Simulation summary

With transition-state theory on optB88-vdW//r2SCAN+rVV10, we obtain for the reaction [C2H4S2]H* + Ru(EtCp)2 → [C2H4S2]Ru(EtCp)* + EtCpH (Ru(EtCp)2 = bis(ethylcyclopentadienyl)ruthenium) at a full inhibitor layer of 1,2-ethanedithiol (bound by ethanedithiol + NH2* → C2H5S2* + NH3; 3.4 per nm²), less one molecule per cell, on amorphous Si3N4, surface groups: 4.3 NH2/nm² + 4.3 NH/nm² (1.16 nm² cell, gas at 10 Pa) (remark: not checked against measurements; a lower path may exist; its edge-sharing tetrahedra may be unusually reactive; one patch of a glass that a learned potential made; the product can fall back, so it assumes a further step that takes 1 s; the reference layer relaxed to a lower form; the slab has a lower form; with estimated vibrations) a log10(net TOF / s⁻¹) at 150 °C, without competing reactions of -8.2, a log10(net TOF / s⁻¹) at 250 °C, without competing reactions of -9.4 and a log10(net TOF / s⁻¹) at 350 °C, without competing reactions of -8.1. Calculations on the reaction MoO2Cl2 → MoO2Cl2 (which only trades Cl with the surface, and is left with no bond to it) on Cu(100) surface with a c(2×2) half layer of Cl in fourfold hollows (1.01 nm² cell, gas at 10 Pa) with transition-state theory on rev-vdW-DF2//r2SCAN+rVV10 (remark: this method missed its lab check on sticking probabilities; a higher saddle may lie on the way; a product has no bond to the surface, and might desorb; the product can fall back, so it assumes a further step that takes 1 s; the saddle may be that of another motion) yield a log10(net TOF / s⁻¹) at 150 °C, without competing reactions of -9.3, a log10(net TOF / s⁻¹) at 250 °C, without competing reactions of -9.9, a log10(net TOF / s⁻¹) at 350 °C, without competing reactions of -10.3 and a log10(net TOF / s⁻¹) at 450 °C, without competing reactions of -10.6. Calculations on the reaction [C4H9S]* + HfCl4 → Cl* + [C4H9S]HfCl3 at a full inhibitor layer of butanethiol (bound by BuSH → C4H9S* + ½ H2; 5.3 per nm²) on W(110) with a (2×1) overlayer of 0.5 ML O in threefold hollow sites (1.70 nm² cell, gas at 10 Pa) with transition-state theory on optB88-vdW//r2SCAN+rVV10 (remark: not checked against measurements; from a constrained structure, not a true saddle; the final products' energy is unknown; with estimated vibrations) yield a log10(net TOF / s⁻¹) at 150 °C, without competing reactions of -42.6, a log10(net TOF / s⁻¹) at 250 °C, without competing reactions of -34.5 and a log10(net TOF / s⁻¹) at 350 °C, without competing reactions of -29.0. Calculations on the reaction Mo(CO)6 → Mo(CO)5* + CO on θ-TaN(0001), with a full layer of NH in the places of the next N (0.89 nm² cell, gas at 10 Pa) with transition-state theory on optB88-vdW//r2SCAN+rVV10 (remark: r2SCAN+rVV10 missed its lab check on sticking probabilities; a product has no bond to the surface, and might desorb; a structure isn't fully relaxed; its electronic state is in doubt) yield a log10(net TOF / s⁻¹) at 150 °C, without competing reactions of -8.6, a log10(net TOF / s⁻¹) at 250 °C, without competing reactions of -6.7, a log10(net TOF / s⁻¹) at 350 °C, without competing reactions of -5.4 and a log10(net TOF / s⁻¹) at 450 °C, without competing reactions of -4.5. Calculations on the reaction Cl* + MoOCl4 → MoOCl5* (bound by one of its O in the place of that Cl) on α-cristobalite SiO2(101) surface with 4.9 Cl atoms per nm² (1.63 nm² cell, gas at 10 Pa) with transition-state theory on optB88-vdW//r2SCAN+rVV10 (remark: r2SCAN+rVV10 missed its lab check on sticking probabilities; the product can fall back, so it assumes a further step that takes 1 s; with estimated vibrations) yield a log10(net TOF / s⁻¹) at 150 °C, without competing reactions of -11.3, a log10(net TOF / s⁻¹) at 250 °C, without competing reactions of -10.8, a log10(net TOF / s⁻¹) at 350 °C, without competing reactions of -11.3 and a log10(net TOF / s⁻¹) at 450 °C, without competing reactions of -11.6. Calculations on the reaction Mo(CO)6 → Mo(CO)5* + CO at a full inhibitor layer of octylphosphonic acid (bound by OctPO3H2 → OctPO3H2*; 4.5 per nm²) on a-Al2O3 (7.2 OH/nm²) (1.11 nm² cell, gas at 10 Pa) with transition-state theory on r2SCAN+rVV10 (remark: not checked against measurements; a structure isn't fully relaxed; from a constrained structure, not a true saddle; one patch of a glass that a learned potential made; the final products' energy is unknown; the reference layer relaxed to a lower form; the slab has a lower form; with estimated vibrations) yield a log10(net TOF / s⁻¹) at 150 °C, without competing reactions of -73.0, a log10(net TOF / s⁻¹) at 250 °C, without competing reactions of -59.1 and a log10(net TOF / s⁻¹) at 350 °C, without competing reactions of -49.7. With transition-state theory on optB88-vdW//r2SCAN+rVV10, we obtain for the reaction O-H* + Ru(PhEt)(Et-chd) → O-Ru(Et-chd)(PhEt·H)* (Ru(PhEt)(Et-chd) = (1-ethyl-1,4-cyclohexadiene)(ethylbenzene)ruthenium) on amorphous WO3 with 4.1 OH per nm² (a model of tungsten's native oxide) (1.46 nm² cell, gas at 10 Pa) (remark: r2SCAN+rVV10 missed its lab check on sticking probabilities; a lower path may exist; an electron probably moves on adsorption; crowded by its periodic images; one patch of a glass that a learned potential made; the adsorbed molecule is an ion; the path runs on past a lower product; the product can fall back, so it assumes a further step that takes 1 s; with estimated vibrations) a log10(net TOF / s⁻¹) at 150 °C, without competing reactions of -4.7, a log10(net TOF / s⁻¹) at 250 °C, without competing reactions of -3.9, a log10(net TOF / s⁻¹) at 350 °C, without competing reactions of -3.7 and a log10(net TOF / s⁻¹) at 450 °C, without competing reactions of -5.0. Calculations on the reaction N-H* + HfCp(NMe2)3 → N-Hf(C5H5)(NMe2)2* + HNMe2 (HfCp(NMe2)3 = (cyclopentadienyl)tris(dimethylamido)hafnium) on TiN(111) capped with a complete NH layer in place of the next N layer (0.93 nm² cell, gas at 10 Pa) with transition-state theory on r2SCAN+rVV10 (remark: this method missed its lab check on sticking probabilities; a higher saddle may lie on the way; crowded by its periodic images; the saddle covers only part of the step) yield a log10(net TOF / s⁻¹) at 150 °C, without competing reactions of -15.4, a log10(net TOF / s⁻¹) at 250 °C, without competing reactions of -13.5, a log10(net TOF / s⁻¹) at 350 °C, without competing reactions of -12.2 and a log10(net TOF / s⁻¹) at 450 °C, without competing reactions of -11.3. With transition-state theory on HSE06-D3(BJ)//r2SCAN+rVV10, we obtain for the reaction Mo(NtBu)2(NMe2)* + H2 → MoH(NtBu)2* + HNMe2 on hydroxylated monoclinic ZrO2(-111), with 4.5 bridging OH per nm², carrying the product of O-H* + Mo(NtBu)2(NMe2)2 → O-Mo(NtBu)2(NMe2)* + HNMe2 (1.33 nm² cell, gas at 10 Pa) (remark: not checked against measurements) a log10(net TOF / s⁻¹) at 150 °C, without competing reactions of -17.4, a log10(net TOF / s⁻¹) at 250 °C, without competing reactions of -13.6, a log10(net TOF / s⁻¹) at 350 °C, without competing reactions of -11.0 and a log10(net TOF / s⁻¹) at 450 °C, without competing reactions of -9.1. With transition-state theory on r2SCAN+rVV10, we obtain for the reaction [C6H6N]* + MoCl5 → Cl* + [C6H6N]MoCl4 at a full inhibitor layer of aniline (bound by aniline + OH* → C6H6N* + H2O; 3.3 per nm²) on hydroxylated hexagonal La2O3(0001) (10.0 OH/nm²) (1.20 nm² cell, gas at 10 Pa) (remark: not checked against measurements; from a constrained structure, not a true saddle; other bonds change too; the adsorbed precursor is ionized, so this holds only at about one per cell; the constraint may raise the top; the slab has a lower form; the surface has many forms, and lower ones may exist; with estimated vibrations) a log10(net TOF / s⁻¹) at 250 °C, without competing reactions of 4.0, a log10(net TOF / s⁻¹) at 400 °C, without competing reactions of 3.2 and a log10(net TOF / s⁻¹) at 550 °C, without competing reactions of 2.4. With transition-state theory on ωB97M-V//r2SCAN+rVV10, we obtain for the reaction Mo(CO)6 → Mo(CO)5* + CO on HfO2(-111) (monoclinic, hydroxylated, terminal OH 2.3/nm², bridging OH 2.3/nm²) (1.31 nm² cell, gas at 10 Pa) (remark: r2SCAN+rVV10 missed its lab check on sticking probabilities; with estimated vibrations) a log10(net TOF / s⁻¹) at 150 °C, without competing reactions of -5.2, a log10(net TOF / s⁻¹) at 250 °C, without competing reactions of -4.3, a log10(net TOF / s⁻¹) at 350 °C, without competing reactions of -3.7 and a log10(net TOF / s⁻¹) at 450 °C, without competing reactions of -3.2. Calculations on the reaction Si-H* + HfCp(NMe2)3 → Si-Hf(C5H5)(NMe2)2* + HNMe2 (HfCp(NMe2)3 = (cyclopentadienyl)tris(dimethylamido)hafnium) on H-terminated 4H-SiC(0001) (one H per surface Si atom) (0.98 nm² cell, gas at 10 Pa) with transition-state theory on optB88-vdW//r2SCAN+rVV10 (remark: r2SCAN+rVV10 missed its lab check on sticking probabilities; from a constrained structure, not a true saddle; on the hexagonally stacked one of this polytype's two terraces; with estimated vibrations) yield a log10(net TOF / s⁻¹) at 150 °C, without competing reactions of -16.7, a log10(net TOF / s⁻¹) at 250 °C, without competing reactions of -14.4, a log10(net TOF / s⁻¹) at 350 °C, without competing reactions of -12.7 and a log10(net TOF / s⁻¹) at 450 °C, without competing reactions of -11.5. Calculations on the reaction Mo(NMe2)3* + H2 → MoH(NMe2)2* + HNMe2 on AlN(0001), with NH2 on three in four of the top Al atoms and NH3 on the rest, carrying the product of N-H* + Mo(NMe2)4 → N-Mo(NMe2)3* + HNMe2 (1.00 nm² cell, gas at 10 Pa) with transition-state theory on HSE06-D3(BJ)//r2SCAN+rVV10 (remark: not checked against measurements; the polar slab has an unscreened field; the precursor's own reaction is doubtful; the reference surface relaxed to a lower form) yield a log10(net TOF / s⁻¹) at 150 °C, without competing reactions of -11.5, a log10(net TOF / s⁻¹) at 250 °C, without competing reactions of -8.9, a log10(net TOF / s⁻¹) at 350 °C, without competing reactions of -7.0 and a log10(net TOF / s⁻¹) at 450 °C, without competing reactions of -5.7. With transition-state theory on HSE06-D3(BJ)//r2SCAN+rVV10, we obtain for the reaction N-H* + Hf(NMe2)4 → N-Hf(NMe2)3* + HNMe2 (Hf(NMe2)4 = tetrakis(dimethylamido)hafnium) at a full inhibitor layer of (dimethylamino)trimethylsilane (bound by SiMe3(NMe2) + H* → SiC3H9* + C2H7N; 2.5 per nm²) on a-Si2N2O (NH2: 1.7 nm⁻², OH: 3.4 nm⁻², NH: 3.4 nm⁻²) (1.18 nm² cell, gas at 10 Pa) (remark: not checked against measurements; its edge-sharing tetrahedra may be unusually reactive; one patch of a glass that a learned potential made; the slab has a lower form; with estimated vibrations) a log10(net TOF / s⁻¹) at 150 °C, without competing reactions of -28.4, a log10(net TOF / s⁻¹) at 250 °C, without competing reactions of -24.8 and a log10(net TOF / s⁻¹) at 350 °C, without competing reactions of -22.3. Calculations on the reaction HfCl4 → HfCl3* + Cl* at a full inhibitor layer of aniline (bound by aniline → C6H6N* + ½ H2; 3.3 per nm²), less one molecule per cell, on bare Ru(10-10) (0.92 nm² cell, gas at 10 Pa) with transition-state theory on rev-vdW-DF2//r2SCAN+rVV10 (remark: not checked against measurements; its electronic state is in doubt; r2SCAN+rVV10's magnetism here may be an artefact; the product can fall back, so it assumes a further step that takes 1 s; with estimated vibrations) yield a log10(net TOF / s⁻¹) at 150 °C, without competing reactions of 4.1, a log10(net TOF / s⁻¹) at 250 °C, without competing reactions of 3.4 and a log10(net TOF / s⁻¹) at 350 °C, without competing reactions of 0.9. Calculations on the reaction Ru(EtCp)2 → C14H17Ru* + H* (by C-H scission; Ru(EtCp)2 = bis(ethylcyclopentadienyl)ruthenium) at a full inhibitor layer of butylphosphonic acid (bound by BuPO3H2 + OH* → PC4H10O3* + H2O; 3.8 per nm²) on disordered RuO2 adlayer on Ru(0001) with surface OH coverage of 3.8 per nm² (model of native RuOx on Ru) (1.57 nm² cell, gas at 10 Pa) with transition-state theory on optB88-vdW//r2SCAN+rVV10 (remark: not checked against measurements; its electronic state is in doubt; one patch of a glass that a learned potential made; the product can fall back, so it assumes a further step that takes 1 s; with estimated vibrations) yield a log10(net TOF / s⁻¹) at 150 °C, without competing reactions of -31.7, a log10(net TOF / s⁻¹) at 250 °C, without competing reactions of -28.4 and a log10(net TOF / s⁻¹) at 350 °C, without competing reactions of -26.2. Calculations on the reaction Mo(cht)(CO)2* + H2 → Mo(cht)(CO)2(H2) (which leaves the surface) on Cu2O(100) with 5.6 bridging OH per nm² (a model of copper's native oxide), carrying the product of Mo(cht)(CO)3 → Mo(cht)(CO)2* + CO (1.43 nm² cell, gas at 10 Pa) with transition-state theory on rev-vdW-DF2//r2SCAN+rVV10 (remark: not checked against measurements; the reference surface relaxed to a lower form) yield a log10(net TOF / s⁻¹) at 150 °C, without competing reactions of -5.3, a log10(net TOF / s⁻¹) at 250 °C, without competing reactions of -3.6, a log10(net TOF / s⁻¹) at 350 °C, without competing reactions of -2.4 and a log10(net TOF / s⁻¹) at 450 °C, without competing reactions of -1.5. Calculations on the reaction C6H6N* + H2 → aniline + H* at a full inhibitor layer of aniline (bound by aniline → C6H6N* + H*; 4.5 per nm²) on clean C54-TiSi2(001) surface (1.57 nm² cell, gas at 10 Pa) with transition-state theory on optB88-vdW//r2SCAN+rVV10 (remark: r2SCAN+rVV10 missed its lab check on layers' densities and losses; other bonds change too; the loss may only thin the layer; the slab has a lower form) yield a log10(net TOF / s⁻¹) at 150 °C, without competing reactions of -13.2, a log10(net TOF / s⁻¹) at 250 °C, without competing reactions of -9.3, a log10(net TOF / s⁻¹) at 350 °C, without competing reactions of -6.7 and a log10(net TOF / s⁻¹) at 450 °C, without competing reactions of -4.9. Calculations on the reaction O-H* + Ru(tmm)(CO)3 → O-Ru(CO)3(tmm·H)* (Ru(tmm)(CO)3 = tricarbonyl(trimethylenemethane)ruthenium) at a full inhibitor layer of bis(dimethylamino)dimethylsilane (bound by SiMe2(NMe2)2 + H* → SiC4H12N* + C2H7N; 2.0 per nm²), less one molecule per cell, on a-MoO3 surface (4.1 OH nm⁻²) representing the native oxide of molybdenum (1.46 nm² cell, gas at 10 Pa) with transition-state theory on optB88-vdW//r2SCAN+rVV10 (remark: not checked against measurements; an unconfirmed saddle; one patch of a glass that a learned potential made; with estimated vibrations) yield a log10(net TOF / s⁻¹) at 150 °C, without competing reactions of -4.2, a log10(net TOF / s⁻¹) at 250 °C, without competing reactions of -3.6 and a log10(net TOF / s⁻¹) at 350 °C, without competing reactions of -3.3. Calculations on the reaction HfCl4 → HfCl3* + Cl* at a full inhibitor layer of (dimethylamino)trimethylsilane (bound by SiMe3(NMe2) + H* → SiC3H9* + C2H7N; 2.8 per nm²) on hydroxylated (0001) face of hexagonal wurtzite ZnO with OH in bridging positions at 5.6 groups per nm² (1.44 nm² cell, gas at 10 Pa) with transition-state theory on HSE06-D3(BJ)//r2SCAN+rVV10 (remark: not checked against measurements; a product has no bond to the surface, and might desorb; a surface atom is drawn up, over an unknown barrier; the polar slab has an unscreened field; the product can fall back, so it assumes a further step that takes 1 s; with estimated vibrations) yield a log10(net TOF / s⁻¹) at 150 °C, without competing reactions of -9.2, a log10(net TOF / s⁻¹) at 250 °C, without competing reactions of -7.7 and a log10(net TOF / s⁻¹) at 350 °C, without competing reactions of -7.3. Calculations on the reaction InCp → In* + C5H5* (InCp = (cyclopentadienyl)indium) at a full inhibitor layer of butanethiol (bound by BuSH → C4H9S* + ½ H2; 5.9 per nm²) on clean Mo(110) (1.54 nm² cell, gas at 10 Pa) with transition-state theory on rev-vdW-DF2//r2SCAN+rVV10 (remark: not checked against measurements; a higher saddle may lie on the way; from a constrained structure, not a true saddle; other bonds change too; the inhibitors move aside, over an unknown barrier; the product can fall back, so it assumes a further step that takes 1 s; the top may be a constrained point on the way into the layer; with estimated vibrations) yield a log10(net TOF / s⁻¹) at 150 °C, without competing reactions of -31.9, a log10(net TOF / s⁻¹) at 250 °C, without competing reactions of -28.4 and a log10(net TOF / s⁻¹) at 350 °C, without competing reactions of -26.0. Calculations on the reaction Ru(tmm)(CO)3 → C7H5O3Ru* + H* (by C-H scission; Ru(tmm)(CO)3 = tricarbonyl(trimethylenemethane)ruthenium) at a full inhibitor layer of (dimethylamino)trimethylsilane (bound by SiMe3(NMe2) → SiC5H14N* + ½ H2; 2.0 per nm²), less one molecule per cell, on bare Rh(111) (0.99 nm² cell, gas at 10 Pa) with transition-state theory on optB88-vdW//r2SCAN+rVV10 (remark: not checked against measurements; assumes that the H is carried off; crowded by its periodic images; its electronic state is in doubt; r2SCAN+rVV10's magnetism here may be an artefact; with estimated vibrations) yield a log10(net TOF / s⁻¹) at 150 °C, without competing reactions of 4.2, a log10(net TOF / s⁻¹) at 250 °C, without competing reactions of 4.2 and a log10(net TOF / s⁻¹) at 350 °C, without competing reactions of 4.1. With transition-state theory on HSE06-D3(BJ)//r2SCAN+rVV10, we obtain for the reaction MoO2Cl2 → MoOCl2* + O* on NH2- and H-passivated Si(100)-(2×1) with one of each on every dimer and the NH2 groups lined up on a single side of the row (1.18 nm² cell, gas at 10 Pa) (remark: r2SCAN+rVV10 missed its lab check on sticking probabilities; an approximate top, which may be no true saddle; its electronic state is in doubt; with estimated vibrations) a log10(net TOF / s⁻¹) at 150 °C, without competing reactions of 4.3, a log10(net TOF / s⁻¹) at 250 °C, without competing reactions of 4.1, a log10(net TOF / s⁻¹) at 350 °C, without competing reactions of 3.6 and a log10(net TOF / s⁻¹) at 450 °C, without competing reactions of 2.9. Calculations on the reaction aniline → NHPh* + H* (by N-H scission) on Ge(100) (2×1) reconstructed surface with every dimer atom capped by one H (1.28 nm² cell, gas at 10 Pa) with transition-state theory on ωB97M-V//r2SCAN+rVV10 (remark: r2SCAN+rVV10 missed its lab check on sticking probabilities; the product can fall back, so it assumes a further step that takes 1 s) yield a log10(net TOF / s⁻¹) at 150 °C, without competing reactions of -11.9, a log10(net TOF / s⁻¹) at 250 °C, without competing reactions of -12.2, a log10(net TOF / s⁻¹) at 350 °C, without competing reactions of -12.4 and a log10(net TOF / s⁻¹) at 450 °C, without competing reactions of -12.5. Calculations on the reaction Mo(NMe2)3* + H2 → MoH(NMe2)2* + HNMe2 on wurtzite CoO(0001) with 5.7 bridging OH per nm² (a model of cobalt's native oxide), carrying the product of O-H* + Mo(NMe2)4 → O-Mo(NMe2)3* + HNMe2 (1.40 nm² cell, gas at 10 Pa) with transition-state theory on HSE06-D3(BJ)//r2SCAN+rVV10 (remark: not checked against measurements; a higher saddle may lie on the way; its electronic state is in doubt; the precursor's own reaction is doubtful; the reference surface relaxed to a lower form) yield a log10(net TOF / s⁻¹) at 150 °C, without competing reactions of -4.8, a log10(net TOF / s⁻¹) at 250 °C, without competing reactions of -3.3, a log10(net TOF / s⁻¹) at 350 °C, without competing reactions of -2.3 and a log10(net TOF / s⁻¹) at 450 °C, without competing reactions of -1.6. With transition-state theory on r2SCAN+rVV10, we obtain for the reaction O-[C3H9Si]* + MoCl5 → O-MoCl4* + [C3H9Si]Cl at a full inhibitor layer of (dimethylamino)trimethylsilane (bound by SiMe3(NMe2) + H* → SiC3H9* + C2H7N; 3.3 per nm²), less one molecule per cell, on Si0.5Ge0.5(100) terminated with OH on the Si atom and H on the Ge atom of every dimer, on alternate sides of the row (1.22 nm² cell, gas at 10 Pa) (remark: not checked against measurements; an electron may have moved between the precursor and the surface; one random arrangement of the alloy; with estimated vibrations) a log10(net TOF / s⁻¹) at 250 °C, without competing reactions of -13.3, a log10(net TOF / s⁻¹) at 400 °C, without competing reactions of -10.5 and a log10(net TOF / s⁻¹) at 550 °C, without competing reactions of -8.7. With transition-state theory on r2SCAN+rVV10, we obtain for the reaction [C4H9S]* + Ru(tmm)(CO)3 → [C4H9S]Ru(tmm)(CO)2* + CO (Ru(tmm)(CO)3 = tricarbonyl(trimethylenemethane)ruthenium) at a full inhibitor layer of butanethiol (bound by BuSH → C4H9S* + H*; 2.5 per nm²) on clean TiC(100) (1.21 nm² cell, gas at 10 Pa) (remark: not checked against measurements; a spectator ligand has slipped on or left its metal; from a constrained structure, not a true saddle; with estimated vibrations) a log10(net TOF / s⁻¹) at 150 °C, without competing reactions of -17.7, a log10(net TOF / s⁻¹) at 250 °C, without competing reactions of -14.9 and a log10(net TOF / s⁻¹) at 350 °C, without competing reactions of -13.0.